## gas-phase abstraction Ti(CH3CH(CH3)O)4 + H → Ti(CH3CH(CH3)O)3(CH3C(CH3)O) + H2
PW6B95-D3(BJ)//ωB97X-D3(BJ) results
remark: the same calculation in ωB97M-V missed its lab check on transition metals' reaction enthalpies
H(products) − H(reactants) at 298 K: -64.6 kJ mol⁻¹

## the gas-phase protolysis SiBr3OH + H2O → SiBr2(OH)2 + HBr
PW6B95-D3(BJ)//ωB97X-D3(BJ) results
H(products) − H(reactants) at 298 K: -26.0 kJ mol⁻¹

## gas-phase proton-transfer reaction Pt(CH$_3$)$_2$(CO)$_2$ + HBr → Pt(CH$_3$)Br(CO)$_2$ + CH$_4$
r2SCAN-D4//ωB97X-D3(BJ) results
remark: the same calculation in ωB97M-V missed its lab check on transition metals' reaction enthalpies
H(products) − H(reactants) at 298 K: -122.4 kJ mol⁻¹

## metathesis reaction WH$_2$Cl$_4$ + AlH$_3$ → WH$_3$Cl$_3$ + AlH$_2$Cl in the gas phase
PBE0-D3(BJ)//ωB97X-D3(BJ) results
remark: not checked against measurements
H(products) − H(reactants) at 298 K: -122.5 kJ mol⁻¹

## the gas-phase protolysis WOCl3F + HF → WOCl2F2 + HCl
CCSD(T)//ωB97X-D3(BJ) results
remark: the same calculation in ωB97M-V missed its lab check on transition metals' reaction enthalpies
H(products) − H(reactants) at 298 K: -22.3 kJ mol⁻¹

## homogeneous gas reaction RhF$_6$ + GeH$_3$ → RhF$_5$ + GeH$_3$F (abstraction route)
ωB97M-V//ωB97X-D3(BJ) results
remark: this method missed its lab check on transition metals' reaction enthalpies
H(products) − H(reactants) at 298 K: -379.6 kJ mol⁻¹
reaction free energy ΔG at 100 °C and 1 bar: -389.9 kJ mol⁻¹
reaction free energy ΔG at 200 °C and 1 bar: -392.4 kJ mol⁻¹
reaction free energy ΔG at 300 °C and 1 bar: -394.9 kJ mol⁻¹
reaction free energy ΔG at 400 °C and 1 bar: -397.3 kJ mol⁻¹

## vapor-phase oxidative addition (OA) step RuH$_2$(PF$_3$)$_3$ + HI → RuH$_3$I(PF$_3$)$_3$
r2SCAN-D4//ωB97X-D3(BJ) results
remark: the same calculation in ωB97M-V missed its lab check on transition metals' reaction enthalpies; a species has a lower, rearranged form
H(products) − H(reactants) at 298 K: -101.7 kJ mol⁻¹

## the gas-phase ligand exchange MoH2(O)Cl2 + AlH3 → MoH3(O)Cl + AlH2Cl
r2SCAN-D4//ωB97X-D3(BJ) results
remark: not checked against measurements
H(products) − H(reactants) at 298 K: -68.8 kJ mol⁻¹

## reaction in which gaseous ZrCl$_4$ and Al(N(CH$_3$)$_2$)3 swap ligands to produce gaseous Zr(N(CH$_3$)$_2$)Cl$_3$ and Al(N(CH$_3$)$_2$)2Cl
ωB97M-V//ωB97X-D3(BJ) results
remark: not checked against measurements
H(products) − H(reactants) at 298 K: -23.8 kJ mol⁻¹
reaction free energy ΔG at 100 °C and 1 bar: -36.9 kJ mol⁻¹
reaction free energy ΔG at 200 °C and 1 bar: -40.2 kJ mol⁻¹
reaction free energy ΔG at 300 °C and 1 bar: -43.4 kJ mol⁻¹
reaction free energy ΔG at 400 °C and 1 bar: -46.6 kJ mol⁻¹

## the gas-phase protolysis WH2(O)F2 + H2 → WH3(O)F + HF
r2SCAN-D4//ωB97X-D3(BJ) results
remark: the same calculation in ωB97M-V missed its lab check on transition metals' reaction enthalpies
H(products) − H(reactants) at 298 K: 98.2 kJ mol⁻¹

## gas-phase silylation Pt(CH$_3$)$_2$(1,5-C8H12) + SiHCl$_3$ → Pt(SiCl$_3$)(CH$_3$)(1,5-C8H12) + CH$_4$, cod: 1,5-cyclooctadiene
ωB97M-V//ωB97X-D3(BJ) results
remark: not checked against measurements
H(products) − H(reactants) at 298 K: -137.1 kJ mol⁻¹
reaction free energy ΔG at 100 °C and 1 bar: -126.7 kJ mol⁻¹
reaction free energy ΔG at 200 °C and 1 bar: -123.0 kJ mol⁻¹
reaction free energy ΔG at 300 °C and 1 bar: -119.2 kJ mol⁻¹
reaction free energy ΔG at 400 °C and 1 bar: -115.2 kJ mol⁻¹

## gas-phase protolysis of the niobium complex Nb(N(CH$_3$)$_2$)5 by HCl to give Nb(N(CH$_3$)$_2$)4Cl + HN(CH$_3$)$_2$
PW6B95-D3(BJ)//ωB97X-D3(BJ) results
remark: the same calculation in ωB97M-V missed its lab check on transition metals' reaction enthalpies
H(products) − H(reactants) at 298 K: -97.8 kJ mol⁻¹

## gas-phase insertion reaction of GeH$_2$ with TiCl$_4$ giving Ti(GeH$_2$Cl)Cl$_3$
ωB97M-V//ωB97X-D3(BJ) results
remark: this method missed its lab check on transition metals' reaction enthalpies; the bond is only partly broken in the product
H(products) − H(reactants) at 298 K: -93.0 kJ mol⁻¹
reaction free energy ΔG at 100 °C and 1 bar: -39.7 kJ mol⁻¹
reaction free energy ΔG at 200 °C and 1 bar: -25.0 kJ mol⁻¹
reaction free energy ΔG at 300 °C and 1 bar: -10.3 kJ mol⁻¹
reaction free energy ΔG at 400 °C and 1 bar: 4.3 kJ mol⁻¹

## metathesis reaction HfI$_4$ + Zn(C$_2$H$_5$)$_2$ → Hf(C$_2$H$_5$)I$_3$ + Zn(C$_2$H$_5$)I in the gas phase
r2SCAN-D4//ωB97X-D3(BJ) results
remark: not checked against measurements
H(products) − H(reactants) at 298 K: -7.7 kJ mol⁻¹

## gas-phase reaction (CH3C5H4)Rh(C6H8) + N$_2$H$_4$ → Rh(NH$_2$NH)(C6H8) + CH3C5H5, MeCpH: 1-methylcyclopentadiene, chd: 1,3-cyclohexadiene
r2SCAN-D4//ωB97X-D3(BJ) results
remark: the same calculation in ωB97M-V missed its lab check on transition metals' reaction enthalpies
H(products) − H(reactants) at 298 K: 134.0 kJ mol⁻¹

## gas-phase proton-transfer reaction Pt(CH$_3$)(NH$_2$)(CO)$_2$ + NH$_3$ → Pt(NH$_2$)$_2$(CO)$_2$ + CH$_4$
PBE0-D3(BJ)//ωB97X-D3(BJ) results
remark: the same calculation in ωB97M-V missed its lab check on transition metals' reaction enthalpies
H(products) − H(reactants) at 298 K: 4.0 kJ mol⁻¹

## gas-phase protolysis Co(acac)2 + (CH3)2NNH2 → Co(CH3N(CH3)NH)(acac) + Hacac, Hacac: acetylacetone (enol), acac: acetylacetonate
PW6B95-D3(BJ)//ωB97X-D3(BJ) results
remark: the same calculation in ωB97M-V missed its lab check on transition metals' reaction enthalpies; a ground state's spin is unsure
H(products) − H(reactants) at 298 K: 132.2 kJ mol⁻¹

## metathesis reaction Ga(C$_2$H$_5$)$_3$ + SiCl(CH$_3$)$_3$ → Ga(C$_2$H$_5$)$_2$Cl + Si(CH$_2$CH$_3$)(CH$_3$)$_3$ in the gas phase
PW6B95-D3(BJ)//ωB97X-D3(BJ) results
remark: not checked against measurements
H(products) − H(reactants) at 298 K: -46.1 kJ mol⁻¹

## metathesis reaction HfI$_4$ + BCl$_3$ → HfClI$_3$ + BCl$_2$I in the gas phase
CCSD(T)//ωB97X-D3(BJ) results
remark: not checked against measurements
H(products) − H(reactants) at 298 K: 13.6 kJ mol⁻¹

## gas-phase oxidative addition TaHCp2 + Si2H6 → TaH(SiH3)2Cp2
PBE0-D3(BJ)//ωB97X-D3(BJ) results
remark: the same calculation in ωB97M-V missed its lab check on transition metals' reaction enthalpies; strong spin-orbit coupling is left out
H(products) − H(reactants) at 298 K: -185.0 kJ mol⁻¹

## the gas-phase protolysis GeH(OH)3 + H2O → Ge(OH)4 + H2
r2SCAN-D4//ωB97X-D3(BJ) results
H(products) − H(reactants) at 298 K: -43.1 kJ mol⁻¹

## gas-phase proton-transfer reaction WH$_2$Cl$_3$ + H$_2$ → WH$_3$Cl$_2$ + HCl
ωB97M-V//ωB97X-D3(BJ) results
remark: this method missed its lab check on transition metals' reaction enthalpies; a structure keeps a stray imaginary mode; strong spin-orbit coupling is left out
H(products) − H(reactants) at 298 K: 89.4 kJ mol⁻¹
reaction free energy ΔG at 100 °C and 1 bar: 83.5 kJ mol⁻¹
reaction free energy ΔG at 200 °C and 1 bar: 81.6 kJ mol⁻¹
reaction free energy ΔG at 300 °C and 1 bar: 79.8 kJ mol⁻¹
reaction free energy ΔG at 400 °C and 1 bar: 78.0 kJ mol⁻¹

## the gas-phase protolysis Ru(MeCp)2 + N2H4 → Ru(NH2NH)(MeCp) + MeCpH, MeCpH: 1-methylcyclopentadiene
ωB97M-V//ωB97X-D3(BJ) results
remark: this method missed its lab check on transition metals' reaction enthalpies
H(products) − H(reactants) at 298 K: 235.0 kJ mol⁻¹
reaction free energy ΔG at 100 °C and 1 bar: 217.2 kJ mol⁻¹
reaction free energy ΔG at 200 °C and 1 bar: 212.7 kJ mol⁻¹
reaction free energy ΔG at 300 °C and 1 bar: 208.3 kJ mol⁻¹
reaction free energy ΔG at 400 °C and 1 bar: 203.9 kJ mol⁻¹

## gas-phase proton-transfer reaction Ta(CH$_3$O)$_2$Br$_3$ + CH$_3$OH → Ta(CH$_3$O)$_3$Br$_2$ + HBr
r2SCAN-D4//ωB97X-D3(BJ) results
remark: the same calculation in ωB97M-V missed its lab check on transition metals' reaction enthalpies
H(products) − H(reactants) at 298 K: -10.8 kJ mol⁻¹

## metathesis reaction WOF$_4$ + SiCl$_4$ → WOClF$_3$ + SiCl$_3$F in the gas phase
ωB97M-V//ωB97X-D3(BJ) results
remark: not checked against measurements
H(products) − H(reactants) at 298 K: -24.2 kJ mol⁻¹
reaction free energy ΔG at 100 °C and 1 bar: -32.6 kJ mol⁻¹
reaction free energy ΔG at 200 °C and 1 bar: -34.8 kJ mol⁻¹
reaction free energy ΔG at 300 °C and 1 bar: -37.0 kJ mol⁻¹
reaction free energy ΔG at 400 °C and 1 bar: -39.2 kJ mol⁻¹

## metathesis reaction TaH$_2$(CH$_3$)Cl$_2$ + AlH$_3$ → TaH$_3$Cl$_2$ + AlH$_2$(CH$_3$) in the gas phase
CCSD(T)//ωB97X-D3(BJ) results
remark: not checked against measurements
H(products) − H(reactants) at 298 K: -7.4 kJ mol⁻¹

## the gas-phase ligand exchange WOF4 + Ga(CH3)3 → WO(CH3)F3 + Ga(CH3)2F
r2SCAN-D4//ωB97X-D3(BJ) results
remark: not checked against measurements
H(products) − H(reactants) at 298 K: 11.1 kJ mol⁻¹

## the gas-phase silylation Zr(N(CH3)2)4 + SiH4 → Zr(N(CH3)2)3(SiH3) + HN(CH3)2
r2SCAN-D4//ωB97X-D3(BJ) results
remark: not checked against measurements
H(products) − H(reactants) at 298 K: 78.8 kJ mol⁻¹

## vapor-phase oxidative addition (OA) step Mo(C$_6$H$_6$)(CO)$_2$ + SiH$_2$Cl$_2$ → MoH(SiHCl$_2$)(C$_6$H$_6$)(CO)$_2$
PW6B95-D3(BJ)//ωB97X-D3(BJ) results
remark: the same calculation in ωB97M-V missed its lab check on transition metals' reaction enthalpies; the bond is only partly broken in the product
H(products) − H(reactants) at 298 K: -164.2 kJ mol⁻¹

## gas-phase reaction CH2CCHCHCHCCH → CHCCHCHCHCCH + H
RPBE//PBE0-D3(BJ) results
298 K enthalpy of reaction: 318.7 kJ mol⁻¹

## the gas-phase protolysis MoOCl4 + CH3C(O)OH → MoO(CH3C(O)O)Cl3 + HCl
PBE0-D3(BJ)//ωB97X-D3(BJ) results
remark: the same calculation in ωB97M-V missed its lab check on transition metals' reaction enthalpies
H(products) − H(reactants) at 298 K: -1.7 kJ mol⁻¹

## gas-phase oxygen transfer Cu(acac) + N2O → CuO(acac) + N2, acac: acetylacetonate
ωB97M-V//ωB97X-D3(BJ) results
remark: this method missed its lab check on transition metals' reaction enthalpies
H(products) − H(reactants) at 298 K: -59.0 kJ mol⁻¹
reaction free energy ΔG at 100 °C and 1 bar: -62.9 kJ mol⁻¹
reaction free energy ΔG at 200 °C and 1 bar: -63.7 kJ mol⁻¹
reaction free energy ΔG at 300 °C and 1 bar: -64.7 kJ mol⁻¹
reaction free energy ΔG at 400 °C and 1 bar: -65.6 kJ mol⁻¹